With r2SCAN, we obtain for a freestanding nanowire (growth direction [111], diameter 0.43 nm) of C1 Ta1 (Fm-3m, cubic) (10-atom Ta5C5 repeat unit) (remark: partly reconstructed from the ideal cut; magnetic here, unlike the bulk, perhaps spuriously) an average change in bond distances from the unrelaxed bulk cut to the optimized geometry of -8.0 % and a maximum internuclear distance across the wire of 3.1 Å.